Simulation summary

HSE run on ZnAuF6 (space group R-3) finished: calculated electronic band gap = 2.14 eV
HSE run on PuTlLi2O6 (space group R3) finished: calculated electronic band gap = 2.20 eV
r²SCAN run on Y3Ca3Si4 (space group Amm2) finished: calculated electronic band gap = 0.00 eV
r²SCAN run on GaNi7B2 (space group I4/mmm) finished: calculated electronic band gap = 0.00 eV
r2SCAN+rVV10 run on TiF4 (space group I4/mmm) finished: calculated electronic band gap = 3.43 eV
r²SCAN run on GaMnMg (space group P2_1/m) finished: calculated electronic band gap = 0.00 eV
r²SCAN run on TiAgCsF6 (space group P312) finished: calculated electronic band gap = 3.02 eV
HSE run on Sc4COS2 (space group P2/m) finished: calculated electronic band gap = 0.00 eV
GW (G0W0 from r2SCAN) run on kotoite-type trimagnesium diborate finished: calculated electronic band gap = 8.93 eV
HSE run on Sn2NaSbCl8 (space group P2/m) finished: calculated electronic band gap = 2.66 eV
HSE run on Ta2HfTe6 (space group C2/m) finished: calculated electronic band gap = 0.00 eV
r²SCAN run on GaZr5 (space group P4/mmm) finished: calculated electronic band gap = 0.00 eV
HSE run on melilite-type dibarium magnesium disilicate finished: calculated electronic band gap = 6.27 eV; vs lab value: Ba2MgSi2O7 (phase not stated): band gap 7.44 eV (approximate, host of Eu-doped phosphor, photoluminescence excitation)
HSE run on BaMg(SeO4)2 (space group R-3) finished: calculated electronic band gap = 5.93 eV
HSE run on CaSr5S6 (space group C2/m) finished: calculated electronic band gap = 3.43 eV
HSE run on C4H11N2O6P (space group P2_1) finished: calculated electronic band gap = 6.56 eV
HSE run on Bi3FeCr2O12 (space group C2/c) finished: calculated electronic band gap = 2.83 eV
r²SCAN run on PtBa8P2 (space group C2/m) finished: calculated electronic band gap = 0.00 eV
HSE run on FeMnTe2 (space group P-4m2) finished: calculated electronic band gap = 1.60 eV
HSE run on CsNH2 (space group P1) finished: calculated electronic band gap = 3.11 eV
r2SCAN+rVV10 run on PaRb2I6 (space group Fm-3m) finished: calculated electronic band gap = 1.14 eV
r²SCAN run on Cu4YP2 (space group P4_2/mnm) finished: calculated electronic band gap = 0.00 eV
HSE run on Rh3PbO6 (space group Cmmm) finished: calculated electronic band gap = 0.00 eV
HSE run on NaAgNpS3 (space group P21/m) finished: calculated electronic band gap = 1.95 eV